{"formula": "Pt", "sg": "Fm3̄m, #225", "case": "type A step (close-packed edge, {100}-type riser) between (111) terraces, unreconstructed monolayer-high step modeled by a (335) vicinal slab with 8.8 Å terraces, at the Pt site having 7 neighbors within a radius of 3.32 Å", "xc": "PBEsol", "displacement u_⊥ from the bulk lattice site (normal to the vicinal plane, positive outwards) [Å]": -0.21, "average change from bulk in the lengths of bonds to neighboring atoms [%]": -2.2, "centre of gravity of the occupied d states referenced to the Fermi energy [eV]": -2.61}
{"formula": "GaP", "sg": "F4̄3m, #216", "case": "(1 1 1) slab, topmost Ga atom on the Ga-terminated side of a relaxed 18.9 Å thick (1×1) slab, other side P-terminated, cleaved between planes 2.36 Å apart", "xc": "r2SCAN", "remark": "may depend on the slab's thickness", "outward displacement from the ideal bulk position [Å]": -0.04, "in-plane shift Δr_∥ from the bulk lattice site [Å]": 0.00, "net Bader charge [e]": 0.66, "nearest Ga–P separation [Å]": 2.335, "local magnetic moment [μ_B]": 0.15}
{"formula": "Al", "sg": "Fm-3m", "case": "kink in the A step (close-packed, with a square microfacet) on the (111) surface, unreconstructed, from the vicinal (659) surface with kinks 9.9 Å apart and terraces 9.4 Å wide, mean over the Al atoms with 7 neighbours within 3.41 Å", "xc": "PBEsol", "displacement u_⊥ from the bulk lattice site (normal to the vicinal plane, positive outwards) [Å]": -0.06, "average change from bulk in the lengths of bonds to neighboring atoms [%]": -1.2}
{"formula": "TiB₂", "sg": "P6/mmm, #191", "case": "(112̄0) slab, AlB₂-type structure, 16.6 Å slab relaxed in a 1×1 surface cell, cleaved between planes 1.51 Å apart, mixed Ti/B termination on both faces, for the Ti atom 1.50 Å below the topmost atom", "xc": "r2SCAN", "outward displacement from the ideal bulk position [Å]": 0.03, "in-plane shift Δr_∥ from the bulk lattice site [Å]": 0.00, "net Bader charge [e]": 1.53, "nearest Ti–B separation [Å]": 2.329}
{"formula": "BaZrO3", "sg": "Pm-3m", "case": "(110) surface, cubic perovskite structure, 17.8 Å slab, relaxed in the 1×1 cell, a cut that shares one atomic plane's atoms between the two sides, with O outermost on both sides, for the O atom 0.95 Å below the outermost atom", "xc": "r2SCAN", "outward displacement from the ideal bulk position [Å]": 0.08, "in-plane shift Δr_∥ from the bulk lattice site [Å]": 0.19, "net Bader charge [e]": -1.41, "nearest O–Zr separation [Å]": 2.141}
{"formula": "BeO", "sg": "P6₃mc, #186", "case": "(0001) slab, wurtzite, slab of 21.9 Å, 1×1 relaxed cell, 1.65 Å spacing between the cut planes, O termination (Be on the reverse face), Be atom at a depth of 0.32 Å below the outermost atom", "xc": "r2SCAN", "remark": "may depend on the slab's thickness", "outward displacement from the ideal bulk position [Å]": 0.13, "in-plane shift Δr_∥ from the bulk lattice site [Å]": 0.00, "net Bader charge [e]": 1.73, "nearest Be–O separation [Å]": 1.588, "local magnetic moment [μ_B]": 0.02}
{"formula": "AlP", "sg": "F4̄3m, #216", "case": "(1 0 0) slab, top P atom on the P termination, 19.2 Å thick (1×1) slab with opposite Al and P terminations, cut between layers 1.37 Å apart and relaxed", "xc": "r2SCAN", "remark": "may depend on the slab's thickness", "outward displacement from the ideal bulk position [Å]": -0.08, "in-plane shift Δr_∥ from the bulk lattice site [Å]": 0.35, "net Bader charge [e]": -1.12, "nearest P–Al separation [Å]": 2.347, "local magnetic moment [μ_B]": 0.12}
{"formula": "WC", "sg": "P6̄m2, #187", "case": "(011̄2) slab, WC-type, 16.1 Å thick, relaxed p(1×1) cell, d(cut) = 0.41 Å, C termination opposite W termination, C side, C at 0.55 Å below the surface-most atom", "xc": "r2SCAN", "remark": "r2SCAN probably overstates the clean faces' magnetism", "outward displacement from the ideal bulk position [Å]": 0.00, "in-plane shift Δr_∥ from the bulk lattice site [Å]": 0.02, "net Bader charge [e]": -1.47, "nearest C–W separation [Å]": 2.169, "local magnetic moment [μ_B]": 0.01}
{"formula": "Si", "sg": "Fd3̄m, #227", "case": "(3 1 0) slab, 18.1 Å slab, relaxed in a 1×1 surface cell, cleaved through an atomic plane whose atoms are split between the two faces, Si atom 1.54 Å below the topmost atom", "xc": "r2SCAN", "outward displacement from the ideal bulk position [Å]": 0.01, "in-plane shift Δr_∥ from the bulk lattice site [Å]": 0.02, "net Bader charge [e]": 0.02, "nearest-neighbour Si-Si distance [Å]": 2.352}
{"formula": "Al₃Nb", "sg": "I4/mmm, #139", "case": "(1 0 1) slab, D022, 1×1 relaxed slab of 17.5 Å, cleavage between layers separated by 0.87 Å, both surfaces terminated by Al, values for a single face, Al site lying 0.75 Å under the outermost atom", "xc": "r2SCAN", "remark": "r2SCAN probably overstates the clean faces' magnetism", "outward displacement from the ideal bulk position [Å]": 0.00, "in-plane shift Δr_∥ from the bulk lattice site [Å]": 0.10, "net Bader charge [e]": 0.12, "nearest-neighbour Al-Al distance [Å]": 2.667}
{"formula": "HfSe₂", "sg": "P3̄m1, #164", "case": "(0001) slab, 1T polytype, selenium-terminated on both sides, 18.6 Å slab relaxed in a 1×1 cell, cut across a 3.10 Å interplanar gap, Hf atom 1.56 Å below the outermost atom", "xc": "r2SCAN+rVV10", "outward displacement from the ideal bulk position [Å]": 0.00, "in-plane shift Δr_∥ from the bulk lattice site [Å]": 0.00, "net Bader charge [e]": 2.03, "nearest Hf–Se separation [Å]": 2.667}
{"formula": "ZrSi₂", "sg": "Cmcm, #63", "case": "(0 1 0) slab, C49 structure, axes c < a < b, 22.3 Å slab, relaxed in the 1×1 cell, a cut that shares one atomic plane's atoms between the two sides, with Si outermost on both sides, for the Zr atom 1.36 Å below the outermost atom", "xc": "r2SCAN", "outward displacement from the ideal bulk position [Å]": 0.06, "in-plane shift Δr_∥ from the bulk lattice site [Å]": 0.00, "net Bader charge [e]": 1.49, "nearest Zr–Si separation [Å]": 2.763}
{"formula": "Al₃Ti", "sg": "I4/mmm, #139", "case": "(1 0 1) slab, D022, 1×1 relaxed slab of 17.4 Å, cleavage between layers separated by 0.87 Å, both surfaces terminated by Al, values for a single face, Al site lying 1.64 Å under the outermost atom", "xc": "r2SCAN", "remark": "r2SCAN probably overstates the clean faces' magnetism", "outward displacement from the ideal bulk position [Å]": 0.04, "in-plane shift Δr_∥ from the bulk lattice site [Å]": 0.01, "net Bader charge [e]": -0.27, "nearest-neighbour Al-Al distance [Å]": 2.657, "local magnetic moment [μ_B]": 0.02}
{"formula": "Ru", "sg": "P6₃/mmc, #194", "case": "(112̄2) slab, 16.0 Å thick slab, relaxed (1×1) surface cell, cleaved between planes 1.14 Å apart, topmost Ru atom", "xc": "r2SCAN", "outward displacement from the ideal bulk position [Å]": -0.14, "in-plane shift Δr_∥ from the bulk lattice site [Å]": 0.03, "net Bader charge [e]": -0.06, "nearest-neighbour Ru-Ru distance [Å]": 2.516}
{"formula": "Ir", "sg": "Fm3̄m, #225", "case": "step running along the [001] direction on the (110) facet, unreconstructed monolayer-high step modeled by a (210) vicinal slab with 4.1 Å terraces, at the Ir site having 9 neighbors within a radius of 3.25 Å", "xc": "PBEsol", "displacement u_⊥ from the bulk lattice site (normal to the vicinal plane, positive outwards) [Å]": -0.05, "average change from bulk in the lengths of bonds to neighboring atoms [%]": -1.1, "centre of gravity of the occupied d states referenced to the Fermi energy [eV]": -3.25}
{"formula": "Rh", "sg": "Fm3̄m, #225", "case": "kink in a ledge lying along [011] on the (100) surface plane, non-reconstructed (29 5̄ 3) vicinal slab, 10.7 Å kink separation, 9.7 Å terrace width, mean for 10-coordinate rhodium atoms counting bonds up to 3.20 Å", "xc": "PBEsol", "displacement u_⊥ from the bulk lattice site (normal to the vicinal plane, positive outwards) [Å]": 0.04, "average change from bulk in the lengths of bonds to neighboring atoms [%]": -0.4, "centre of gravity of the occupied d states referenced to the Fermi energy [eV]": -2.75}
{"formula": "Zr", "sg": "P6₃/mmc, #194", "case": "(101̄1) slab, 17.3 Å slab model cut between planes separated by 2.06 Å, positions optimized in a (1×1) cell, zirconium site 2.32 Å deeper than the outermost atom", "xc": "r2SCAN", "remark": "r2SCAN probably overstates the clean faces' magnetism", "outward displacement from the ideal bulk position [Å]": 0.04, "in-plane shift Δr_∥ from the bulk lattice site [Å]": 0.02, "nearest-neighbour Zr-Zr distance [Å]": 3.102, "local magnetic moment [μ_B]": 0.01}